Computed values

At the transition-state theory on rev-vdW-DF2//r²SCAN+rVV10 level, the reaction [C2H3O2]* + Hf(NO3)4 → NO3* + [C2H3O2]Hf(NO3)3 at a full inhibitor layer of acetic acid (bound by AcOH + NH2* → C2H3O2* + NH3; 4.3 per nm²) on amorphous Si3N4 with 4.3 NH2 and 4.3 NH per nm² (1.16 nm² cell, gas at 10 Pa) (remark: not checked against measurements; from a constrained structure, not a true saddle; its edge-sharing tetrahedra may be unusually reactive; one patch of a glass that a learned potential made; the slab has a lower form; with estimated vibrations) shows a log10 k$_{fwd}$ (k$_{fwd}$ in s⁻¹, adsorbed reactant) at 250 °C of -13.3.